Formula; Space group; Theory; Result
Pu1 Rb2 S4 Sc1; P2/m; r2SCAN+rVV10; "average Bader volume of Rb 26.9 Å^3; average Bader volume of Sc 10.7 Å^3; average Bader volume of Pu 20.4 Å^3; average Bader volume of S 31.2 Å^3"
Se4 Ti1 V2; Fdd2; r2SCAN; "average Bader volume of Ti 10.0 Å^3; average Bader volume of V 11.3 Å^3; average Bader volume of Se 27.1 Å^3"
Sr2Ir3PtAs4; P-4m2; r2SCAN; "average Bader volume of Sr 17.0 Å^3; average Bader volume of Ir 21.7 Å^3; average Bader volume of Pt 21.7 Å^3; average Bader volume of As 17.6 Å^3"
Ag7 Ca3 Zn4; C2/m; r2SCAN; "average Bader volume of Ca 14.4 Å^3; average Bader volume of Ag 23.3 Å^3; average Bader volume of Zn 18.4 Å^3"
C1 Mg1 Pd1 Rh2; P4/mmm; r2SCAN; "average Bader volume of Mg 5.7 Å^3; average Bader volume of Rh 18.1 Å^3; average Bader volume of Pd 18.0 Å^3; average Bader volume of C 7.2 Å^3"
Ga2 In1 Sb3; Cc; r2SCAN+rVV10; "average Bader volume of In 26.9 Å^3; average Bader volume of Ga 20.8 Å^3; average Bader volume of Sb 37.9 Å^3"
Ti4ZnSnN2; P-6m2; r2SCAN; "average Bader volume of Ti 10.1 Å^3; average Bader volume of Zn 21.1 Å^3; average Bader volume of Sn 24.3 Å^3; average Bader volume of N 11.7 Å^3"
Au3 Zn3 Zr2; R3m; r2SCAN; "average Bader volume of Zr 13.6 Å^3; average Bader volume of Au 22.7 Å^3; average Bader volume of Zn 14.6 Å^3"
Cl4 K1 U1; C2/c; r2SCAN+U; "average Bader volume of K 21.3 Å^3; average Bader volume of U 20.1 Å^3; average Bader volume of Cl 32.0 Å^3"
Na4MgF6; R-3c; r2SCAN; "average Bader volume of Na 8.3 Å^3; average Bader volume of Mg 4.2 Å^3; average Bader volume of F 15.8 Å^3"
MgNi2Ge2; I4/mmm; r2SCAN; "average Bader volume of Mg 6.5 Å^3; average Bader volume of Ni 14.4 Å^3; average Bader volume of Ge 20.1 Å^3"
B3 Sc1 Ta1; Cmcm; r2SCAN; "average Bader volume of Sc 8.9 Å^3; average Bader volume of Ta 13.5 Å^3; average Bader volume of B 9.9 Å^3"
YbMnSb2; P4/nmm; r2SCAN; "average Bader volume of Yb 17.5 Å^3; average Bader volume of Mn 15.6 Å^3; average Bader volume of Sb 33.0 Å^3"
SrIrSi; P213; r2SCAN; "average Bader volume of Sr 19.2 Å^3; average Bader volume of Ir 32.8 Å^3; average Bader volume of Si 16.0 Å^3"
C6H10O5; P21; r2SCAN+rVV10; "average Bader volume of C 6.6 Å^3; average Bader volume of H 4.7 Å^3; average Bader volume of O 15.9 Å^3"
KSnIO6; P312; r2SCAN; "average Bader volume of K 20.8 Å^3; average Bader volume of Sn 10.4 Å^3; average Bader volume of I 8.6 Å^3; average Bader volume of O 16.6 Å^3"